gas-phase dissociation Si(NMe2)(OEt) → Si(OEt) + NMe2; r2SCAN-D4//ωB97X-D3(BJ) (remark: not checked against measurements); bond dissociation energy (BDE) at 0 K: 3.72 eV
reaction IrF2Cl2(g) → IrF2Cl(g) + Cl(g); ωB97M-V//ωB97X-D3(BJ) (remark: not checked against measurements); bond dissociation energy (BDE) at 0 K: 2.41 eV
the gas-phase dissociation C5Me5H → C9H13 (SMILES CC1=C(C)C(C)=C(C)[CH]1) + CH3, parent molecule: pentamethylcyclopentadiene; B2GP-PLYP-D3(BJ)//ωB97X-D3(BJ) (remark: not checked against measurements); bond dissociation energy (BDE) at 0 K: 2.82 eV
gas-phase dissociation HfCl(OMe)2 → HfCl(OMe) + OCH3; CCSD(T)//ωB97X-D3(BJ) (remark: not checked against measurements; the spin-orbit correction may lower a closed shell slightly too much); bond dissociation energy (BDE) at 0 K: 5.00 eV
reaction WOBr(g) → WBr(g) + O(g); B2GP-PLYP-D3(BJ)//ωB97X-D3(BJ) (remark: not checked against measurements); bond dissociation energy (BDE) at 0 K: 7.76 eV
gas-phase dissociation VCl3(NHMe) → VCl2(NHMe) + Cl; B2GP-PLYP-D3(BJ)//ωB97X-D3(BJ) (remark: not checked against measurements; spin-contaminated); bond dissociation energy (BDE) at 0 K: 3.00 eV
gas-phase dissociation GeH2(NCMe) → GeH(NCMe) + H, NCMe: acetonitrile; ωB97M-V//ωB97X-D3(BJ) (remark: not checked against measurements); bond dissociation energy (BDE) at 0 K: 2.93 eV
the gas-phase dissociation MgBr(OH) → MgBr + OH; B2GP-PLYP-D3(BJ)//ωB97X-D3(BJ) (remark: not checked against measurements); bond dissociation energy (BDE) at 0 K: 4.56 eV
reaction CF2Cl(g) → CF2(g) + Cl(g); CCSD(T)//ωB97X-D3(BJ) (remark: not checked against measurements); bond dissociation energy (BDE) at 0 K: 1.98 eV
the gas-phase dissociation SO2Cl → SOCl + O; B2GP-PLYP-D3(BJ)//ωB97X-D3(BJ) (remark: not checked against measurements); bond dissociation energy (BDE) at 0 K: 3.55 eV
reaction RuO2I(g) → RuOI(g) + O(g); PBE0-D3(BJ)//ωB97X-D3(BJ) (remark: not checked against measurements; a ground state's spin is unsure); bond dissociation energy (BDE) at 0 K: 4.76 eV
gas-phase dissociation SbH2(vinyl) → SbH(vinyl) + H; CCSD(T)//ωB97X-D3(BJ) (remark: not checked against measurements); bond dissociation energy (BDE) at 0 K: 2.72 eV
the gas-phase dissociation GeCl3(dmp) → GeCl3 + dmp, dmp: 3-dimethylaminopropyl; r2SCAN-D4//ωB97X-D3(BJ) (remark: not checked against measurements); bond dissociation energy (BDE) at 0 K: 3.07 eV
the gas-phase dissociation TaCl5(NH3) → TaCl5 + NH3; PBE0-D3(BJ)//ωB97X-D3(BJ) (remark: not checked against measurements); bond dissociation energy (BDE) at 0 K: 1.19 eV
Y + S dissociation channel of the isolated YS molecule; B2GP-PLYP-D3(BJ)//ωB97X-D3(BJ) (remark: not checked against measurements; an atom's spin-orbit lowering may be too small); bond dissociation energy (BDE) at 0 K: 5.42 eV
gas-phase dissociation GeH3(NHtBu) → GeH2(NHtBu) + H; B2GP-PLYP-D3(BJ)//ωB97X-D3(BJ) (remark: not checked against measurements); bond dissociation energy (BDE) at 0 K: 3.33 eV
gas-phase dissociation MgCpBr → MgBr + Cp; r2SCAN-D4//ωB97X-D3(BJ) (remark: not checked against measurements); bond dissociation energy (BDE) at 0 K: 3.43 eV
reaction NbO(NH2)3(g) → Nb(NH2)3(g) + O(g); r2SCAN-D4//ωB97X-D3(BJ) (remark: not checked against measurements; a structure keeps a stray imaginary mode); bond dissociation energy (BDE) at 0 K: 8.04 eV
reaction CF3CHF(g) → C2HF3(g) + F(g), parent molecule: 1,2,2,2-tetrafluoroethyl radical; B2GP-PLYP-D3(BJ)//ωB97X-D3(BJ) (remark: not checked against measurements); bond dissociation energy (BDE) at 0 K: 2.86 eV
bond scission in a free Mo(C4H6)(CO)3 molecule to form Mo(C4H6)(CO)2 and CO, ligand: butadiene; B2GP-PLYP-D3(BJ)//ωB97X-D3(BJ) (remark: not checked against measurements); bond dissociation energy (BDE) at 0 K: 1.97 eV
reaction CFBr(g) → CBr(g) + F(g); PBE0-D3(BJ)//ωB97X-D3(BJ) (remark: not checked against measurements); bond dissociation energy (BDE) at 0 K: 4.94 eV
bond scission in a free ZrO(OH)2 molecule to form ZrO(OH) and OH; B2GP-PLYP-D3(BJ)//ωB97X-D3(BJ) (remark: not checked against measurements); bond dissociation energy (BDE) at 0 K: 5.22 eV
bond scission in a free Te(NH2)2 molecule to form Te(NH2) and NH2; ωB97M-V//ωB97X-D3(BJ) (remark: not checked against measurements); bond dissociation energy (BDE) at 0 K: 2.29 eV
the gas-phase dissociation MoCp(CO)(NO) → MoCp(NO) + CO; ωB97M-V//ωB97X-D3(BJ) (remark: not checked against measurements; the double hybrid and the other functionals disagree; a ground state's spin is unsure; spin-contaminated); bond dissociation energy (BDE) at 0 K: 1.90 eV